DFT results

| Formula | Symmetry | Functional | Remark | Result |
|---|---|---|---|---|
| In/Ga₂AsP(001) Schottky contact | - | DFT-r2SCAN | - | interfacial energy per unit area (γ_int) 0.362 J m⁻² |
| P6₃/mmc Ru(0001)/I4₁22 CdAs₂(110) interface, coincidence cell 2 | - | r2SCAN+rVV10 with HSE06 band edges | this method failed a lab check: a barrier's change between two metals on one substrate | ΦBn 0.302 eV; ΦBp 0.608 eV |
| AsCuSiZr | P4/nmm, no. 129 | DFT-r2SCAN | - | E_f -0.68 eV/atom |
| C2/m ZnV₂O₆(10-1)/Fm-3m Na₂Te(111) | - | r2SCAN+rVV10 with HSE06 band edges | - | VBM of ZnV₂O₆ relative to Na₂Te -3.03 eV; CBM of ZnV₂O₆ relative to Na₂Te -2.17 eV |
| P-3m1 BaMg₂As₂(0001)/Fd-3m Si(100), coincidence cell 4 | - | r2SCAN+rVV10 with HSE06 band edges | - | VBM of BaMg₂As₂ relative to Si -0.427 eV; CBM of BaMg₂As₂ relative to Si 0.0304 eV |
| P4/mmm TiAl(110)/P6/mmm TaB₂(10-11) interface, coincidence cell 2 | - | r2SCAN+rVV10 | - | ideal work of separation 3.43 J m⁻²; shortest interatomic distance across the interface 2.17 angstrom; work function of TiAl minus that of TaB₂ -0.287 eV |
| Fe₃Pd₄ | I4/mmm, no. 139 | DFT-r2SCAN | - | E_f -0.13 eV/atom |
| F-43m ZnTe(110)/Fm-3m SrCl₂(111) interface | - | r2SCAN+rVV10 | - | ideal work of separation 0.272 J m⁻²; shortest interatomic distance across the interface 2.47 angstrom; interfacial dipole shift 0.345 eV |
| I4/mmm Sr4P2O(001) on I4/mmm Ca4P2O(001) | - | r2SCAN+rVV10 with HSE06 band edges | - | VBM of Sr₄P₂O relative to Ca₄P₂O -0.0920 eV; CBM of Sr₄P₂O relative to Ca₄P₂O -0.223 eV |
| F-43m GaP(110)/R3c BiFeO₃(11-20) interface | - | r2SCAN+rVV10 | - | ideal work of separation 1.49 J m⁻²; shortest interatomic distance across the interface 1.87 angstrom; interfacial dipole shift 0.302 eV |
| P6₃/mmc Ta₄AlC₃(0001)/Cmc2₁ Bi₂GeO₅(100) interface | - | r2SCAN+rVV10 | this method failed a lab check: work of separation | ideal work of separation 4.24 J m⁻² |
| P-3m1 Mg₃Sb₂(0001)/Pa-3 RuS₂(100) | - | r2SCAN+rVV10 with HSE06 band edges | - | VBM of Mg₃Sb₂ relative to RuS₂ 1.26 eV; CBM of Mg₃Sb₂ relative to RuS₂ 0.0305 eV |
| Fm-3m Cu(100)/P2₁/c NdPO₄(010) interface | - | r2SCAN+rVV10 | - | shortest interatomic distance across the interface 2.02 angstrom; interfacial dipole shift 0.554 eV |
| I4/mmm CaO2(001) on Fm-3m SrSe(100) | - | r2SCAN+rVV10 | - | ideal work of separation 0.531 J m⁻²; shortest interatomic distance across the interface 3.09 angstrom; interfacial dipole shift -0.150 eV |
| P6₃/mmc Zr(0001)/I-4 ZnAl₂Te₄(100) interface | - | r2SCAN+rVV10 | - | shortest interatomic distance across the interface 2.80 angstrom; interfacial dipole shift -1.03 eV |
| P-3m1 La₂O₃(01-11)/Fd-3m Ge(111), coincidence cell 2 | - | r2SCAN+rVV10 with HSE06 band edges | - | VBM of La₂O₃ relative to Ge -3.44 eV; CBM of La₂O₃ relative to Ge 1.17 eV |